## scandium(III) sulfide (Sc2S3) [C2/m, no. 12]
r²SCAN+D4 results
K0: 42 GPa

## U2AlC [P6_3/mmc, no. 194]
r2SCAN results
E_f: -0.07 eV atom⁻¹

## Rb2LuScO4 [C2/m]
r²SCAN+rVV10 results
calculated bandgap energy: 3.67 eV

## ScHf4Ir2Cu3Sn5 [C2, no. 5]
r2SCAN results
V/N: 20.3 A^3/atom

## TlInF4 [Pbcm, no. 57]
r2SCAN results
theoretical density: 6.40 g/cm3
decomposition energy ΔEd (compound minus competing phases): 8 meV per atom
cohesive energy (E_coh): 3.88 eV atom⁻¹

## BaSnS2 [P21/c]
HSE06 results
calculated Eg (direct): 2.44 eV
measured: band gap 2.4 eV (monoclinic)

## Li3Zn2Be2Al3S10 [Pna21]
r²SCAN, without spin-orbit coupling, over all directions results
electron effective mass m*: 0.42 m₀

## Mo26Sn [Im-3m, no. 229]
r2SCAN results
E_f: 0.02 eV atom⁻¹

## ScSiTe3 [R-3, no. 148]
HSE06+D3 results
calculated Eg (direct): 1.60 eV
calculated band gap including spin-orbit coupling: 0.83 eV
theoretical density: 5.36 g/cm3
decomposition energy ΔEd (compound minus competing phases): -52 meV per atom

## Ge2Ru3O10 [P-42_1m, no. 113]
r2SCAN results
site magnetic moment (max.): 0.91 μB
volume magnetization μ0M: 0.00 T

## zincblende magnesium selenide
HSE06 results
V/N: 26.4 A^3/atom

## tetragonal thallium indium ditelluride, neutral indium vacancy
r2SCAN results
change in total supercell magnetisation on introducing a vacancy: 0.72 μB